Computed values

compound, symmetry, system, functional, remark, result, observed
TaCo2Al intermetallic, #225, -2.25% isotropic strain within the (001) plane, DFT (r2SCAN), -, net magnetization 0.5 μ_B/atom, "unstrained TaCo2Al (L2_1, Fm-3m): saturation moment per atom 0.375 μB"
Mg2Zn4Sb3As, Cm, -, hybrid DFT (HSE06), doubtful: it includes the strain energy of another functional's geometry, formation energy from the elements -0.2 eV per atom, -
Cu3AsS4, #121, uniaxial [100] strain of +1%, DFT-PBEsol, without LO-TO splitting, highest optical phonon frequency at Γ 327 cm⁻¹, -
LiCuGa2O4 (lithium copper gallium oxide), #187, -, DFT (r2SCAN), -, calculated E_gap 1.1 eV, -